CaFeO2 in P4/mmm, on the lattice of CaCuO2; WC; total magnetic moment per atom: 0.77 μB per atom